Calculated properties

PySCF (B3LYP, small basis) predicts that HF with HCO₂H additive (280 °C, 15000 Pa) (remark: the pressure is the additive's, beside 1,000 Pa of HF) has a branching fraction of the additive-assisted channel in nitride etching of 0.76, an additive-assisted transition-state energy on oxide of 0.09 eV, a log10 of the nitride etch rate in nm/min of -1.24 and a log (base 10) of the selectivity factor for nitride of 2.23.